Calculated properties

- monoclinic Ti5VC6 [C2/m]: r2SCAN volume 9.9 Å³/atom
- monoclinic HfZrC [C2/m], (201)-oriented surface: PBEsol surface energy 2.06 J/m2
- tetragonal Rh5AuGa4 [P4/mmm]: r2SCAN bulk modulus 204 GPa
- trigonal BaCa2MgSi2O8 [P-3]: the RPA on formation and cohesion (on r2SCAN's orbitals) cohesive energy by the RPA 5.80 eV per atom, formation energy by the RPA -3.31 eV per atom